Simulation summary

We ran r2SCAN on TaPd2 (Immm) and found that its ΔHf is -0.46 eV atom⁻¹. When NbRh2 (Fd-3m) is calculated with RPA@r2SCAN, the ΔHf is -0.19 eV atom⁻¹. We ran r2SCAN+rVV10 on Zr2TiCo2Si3 (Cmc21) and found that its ΔHf is -0.82 eV atom⁻¹. When delafossite AgAlO2 (R-3m) is calculated with SevenNet-0 (machine-learned potential), the ΔHf is -1.98 eV atom⁻¹. We ran HSE06 on SrPt4Sn (F-43m) (remark: doubtful: it includes the strain energy of another functional's geometry) and found that its ΔHf is -0.64 eV atom⁻¹. We ran vdW-DF-cx on InNi8CuSn2 (P3m1) (remark: doubtful: it includes the strain energy of another functional's geometry) and found that its ΔHf is -0.05 eV atom⁻¹. When Sr2ScNbO6 (Fm-3m) is calculated with LAK, the ΔHf is -3.40 eV atom⁻¹. We ran SevenNet-0 (machine-learned potential) on AlNi7 (P2/m) and found that its ΔHf is -0.18 eV atom⁻¹. When V5W3Pd4 (Imm2) is calculated with PET-OMat-S (machine-learned potential), the ΔHf is -0.11 eV atom⁻¹. We ran PET-MAD-S 1.6 (machine-learned potential) on Lu6IrTeSe (P-62c) and found that its ΔHf is -0.94 eV atom⁻¹. We ran LDA on Zr2TiTaS8 (P-3m1) (remark: doubtful: it includes the strain energy of another functional's geometry) and found that its ΔHf is -1.65 eV atom⁻¹. We ran r2SCAN+D4 on C14H12F4I2N2 (P21/c) (remark: doubtful: it includes the strain energy of another functional's geometry) and found that its ΔHf is -0.30 eV atom⁻¹. When Mo3Pt5 (Cmmm) is calculated with BEEF-vdW, the ΔHf is -0.18 eV atom⁻¹. We ran HSE06 on Fe6PtPd (C2/m) (C2/m order) (remark: doubtful: it includes the strain energy of another functional's geometry) and found that its ΔHf is -0.19 eV atom⁻¹. We ran PBEsol on CsGeSbI6 (P-31m) and found that its ΔHf is -0.75 eV atom⁻¹. We ran LDA on CrIrTe (Cmcm) and found that its ΔHf is -0.23 eV atom⁻¹. We ran r2SCAN on Ta3Mo2CN4 (P3m1) and found that its ΔHf is -0.88 eV atom⁻¹. When HfZnGa2 (P4/mmm) is calculated with MACE-MPA-0 (machine-learned potential), the ΔHf is -0.40 eV atom⁻¹. When LiIrSn2O6 (R3) is calculated with MS2 (remark: doubtful: it includes the strain energy of another functional's geometry), the ΔHf is -1.56 eV atom⁻¹. We ran PBEsol on Ir2Co5Ni3 (P3m1) and found that its ΔHf is 0.07 eV atom⁻¹. We ran PET-OMAD-S (machine-learned potential) on MgZn3Se3Te (Imm2) and found that its ΔHf is -0.70 eV atom⁻¹. When InBPSb (P-4m2) is calculated with mBEEF, the ΔHf is 0.20 eV atom⁻¹. When NbPt (Pnma) is calculated with r2SCAN, the ΔHf is -0.62 eV atom⁻¹. When UMo4C4 (I4/m) is calculated with mBEEF (remark: doubtful: it includes the strain energy of another functional's geometry), the ΔHf is -0.11 eV atom⁻¹.